DFT results

r2SCAN+D3(BJ) gives ZnSn3O4 in I4mm a density of 6.029 g/cm³, a mean distance to the nearest neighbour of 2.075 Å, a lattice constant a of 5.367 Å, a lattice constant c of 9.285 Å and a mean distance from the Zn site to its 4 nearest neighbours of 1.997 Å.

r2SCAN+D3(BJ) predicts that Cd2Al2Te5 in P-3m1 has a density of 5.511 g/cm³, a mean distance to the nearest neighbour of 2.710 Å, a lattice constant a of 4.259 Å, a lattice constant c of 17.59 Å and a mean distance from the Cd site to its 6 nearest neighbours of 2.979 Å.

GGA-PBEsol gives RhIrAl in Fmmm a density of 11.93 g/cm³, a mean distance to the nearest neighbour of 2.468 Å, a lattice constant a of 5.245 Å, a lattice constant b of 7.193 Å, a lattice constant c of 9.504 Å and a mean distance from the Ir site to its 9 nearest neighbours of 2.695 Å.

r²SCAN predicts that intermetallic Ag8Ga in No. 139 has a density of 10.05 g/cm³, a mean distance to the nearest neighbour of 2.850 Å, a lattice constant a of 8.612 Å, a lattice constant c of 4.157 Å and a mean distance from the Ga site to its 12 nearest neighbours of 2.880 Å.